Calculated properties

At the r²SCAN level, W on the Hf site (WHf) in hexagonal Hf$_{2}$InN [P6$_{3}$/mmc, No. 194] (1/16 substitution) shows an average DOS within approximately ±0.4 eV of the Fermi level of 0.348 states/eV per atom.
At the SG4 level, a neutral vacancy on the Se sublattice (VSe) in tetragonal CaLaSe$_{2}$ [I4$_{1}$/amd, No. 141] (supercell of 32 atoms) shows an average DOS within approximately ±0.4 eV of the Fermi level of 0.454 states/eV per atom.
At the LDA level, As substituting for Al in B2 CoAl [Pm-3m] (25% As) shows an average DOS within approximately ±0.4 eV of the Fermi level of 0.650 states/eV per atom, a spin polarization ratio near the Fermi energy of -0.95 %, a total magnetic moment per cell of 1.649 Bohr magnetons and a largest local spin magnetic moment μ$_{spin}$ of 0.431 Bohr magnetons.
According to rev-vdW-DF2+U, T′-CuLa$_{2}$O$_{4}$ [I4/mmm, No. 139] (remark: doubtful: the average over energy may be far from the value at the Fermi level itself, and can even change the other way) has an average DOS within approximately ±0.4 eV of the Fermi level of 0.366 states/eV per atom.
At the r²SCAN level, neutral antisite Ta on the Nb sublattice (TaNb) in rhombohedral Ca$_{3}$N$_{8}$Nb$_{3}$Ta [R$\bar{3}$m, No. 166] (supercell of 30 atoms) shows an average DOS within approximately ±0.4 eV of the Fermi level of 0.240 states/eV per atom.
At the LDA level, Pt7ZnCu [P312] shows an average DOS within approximately ±0.4 eV of the Fermi level of 0.868 states/eV per atom.
According to MS-PBEl, O substituting for F in KFeF3 [Pm-3m] (16.7% O) has an average DOS within approximately ±0.4 eV of the Fermi level of 0.313 states/eV per atom, a spin polarization ratio near the Fermi energy of -95.34 %, a total magnetic moment per cell of 9 Bohr magnetons and a largest local spin magnetic moment μ$_{spin}$ of 3.956 Bohr magnetons.
According to HSE, Cd on the Ca site (CdCa) in cubic CaInPdPt [F$\bar{4}$3m, No. 216] (1/8 substitution) has an average DOS within approximately ±0.4 eV of the Fermi level of 0.367 states/eV per atom.
At the GGA-PBEsol level, Ag substituting for Sc in Sc2C [P-3m1] (12.5% Ag) shows an average DOS within approximately ±0.4 eV of the Fermi level of 0.565 states/eV per atom.
At the SCAN+rVV10 level, monoclinic ordered TaSe$_{1.25}$S$_{0.75}$ [Cm, No. 8] shows an average DOS within approximately ±0.4 eV of the Fermi level of 0.443 states/eV per atom and an alloy formation enthalpy from the R$\bar{3}$m parent compounds TaSe$_{2}$ and TaS$_{2}$ of -0.083 meV/atom.
According to vdW-DF3-opt1, trigonal In$_{3}$O$_{2}$Sr$_{9}$ [P$\bar{3}$m1, No. 164] has an average DOS within approximately ±0.4 eV of the Fermi level of 0.823 states/eV per atom.
According to HSE, In substituting for Ga in Mg3Ru3Ga2B [P31m] (1 in 6) has an average DOS within approximately ±0.4 eV of the Fermi level of 0.339 states/eV per atom.
At the vdW-DF-C09 level, the neutral O interstitial (O$_{\mathrm{i}}$) in orthorhombic CCrMn$_{2}$ [Cmcm, No. 63] (supercell of 24 atoms) shows an average DOS within approximately ±0.4 eV of the Fermi level of 0.907 states/eV per atom.
According to r2SCAN+D3(BJ), 1T-NbS2 [P-3m1] has an average DOS within approximately ±0.4 eV of the Fermi level of 0.519 states/eV per atom.
According to r2SCAN-L, tetragonal Pd$_{4}$Sb$_{2}$Y [P4$_{2}$/mnm, No. 136] has an average DOS within approximately ±0.4 eV of the Fermi level of 0.509 states/eV per atom.
According to GGA-PBEsol, a neutral vacancy on the Ir sublattice (VIr) (next to 9 Ir and 3 Pt) in rhombohedral CoIr$_{2}$Pt [R3m, No. 160] (supercell of 36 atoms) has an average DOS within approximately ±0.4 eV of the Fermi level of 1.203 states/eV per atom, a spin polarization ratio near the Fermi energy of -17.65 %, a total magnetic moment per cell of 16.12 Bohr magnetons and a largest local spin magnetic moment μ$_{spin}$ of 1.729 Bohr magnetons.
At the LDA level, Au on the Nb site (AuNb) in MAX-phase CGaNb$_{2}$ (25% Au doping) shows an average DOS within approximately ±0.4 eV of the Fermi level of 0.436 states/eV per atom.
According to HSE03, a neutral Pt vacancy (next to 7 Ag and 5 Pt) in Pt7Ag5 [P2/m] (24-atom cell) has an average DOS within approximately ±0.4 eV of the Fermi level of 0.590 states/eV per atom.
According to HSE03, Rb on the Ba site (RbBa) (next to 2 Ag and 10 Ga) in orthorhombic AgBa$_{2}$Ga$_{3}$ [Fmmm, No. 69] (1/8 substitution) has an average DOS within approximately ±0.4 eV of the Fermi level of 0.610 states/eV per atom.
At the GGA-PBEsol level, Ag on the Mg site (AgMg) (site 2 of 2) in tetragonal ordered Ba$_{2.5}$Ca$_{0.5}$Mg$_{2}$ [P4/mmm, No. 123] (1/16 substitution) shows an average DOS within approximately ±0.4 eV of the Fermi level of 1.080 states/eV per atom.
At the r²SCAN level, Sn on the In site (SnIn) in orthorhombic CInZr$_{3}$ [Cmcm, No. 63] (1/6 substitution) shows an average DOS within approximately ±0.4 eV of the Fermi level of 0.581 states/eV per atom.
At the GGA-PBEsol level, a neutral vacancy on the Nb sublattice (v$_{\mathrm{Nb}}$) in monoclinic Ga$_{2}$NbV$_{2}$ [C2/m, No. 12] (supercell of 30 atoms) shows an average DOS within approximately ±0.4 eV of the Fermi level of 0.793 states/eV per atom.
According to rVV10, a neutral vacancy on the Zr sublattice (VZr) in trigonal Pt$_{2}$Se$_{4}$Te$_{2}$Zr [P3m1, No. 156] (supercell of 36 atoms) has an average DOS within approximately ±0.4 eV of the Fermi level of 0.315 states/eV per atom.
At the LDA level, orthorhombic Ga$_{3}$Sc$_{4}$Si [Pmm2, No. 25] shows an average DOS within approximately ±0.4 eV of the Fermi level of 0.753 states/eV per atom.